DFT results

r²SCAN gives Ni1 Rh2 Ru7 (P3m1, trigonal) (biaxially strained by -3% in the (0001) plane) a theoretical bandgap energy of 0.0 eV.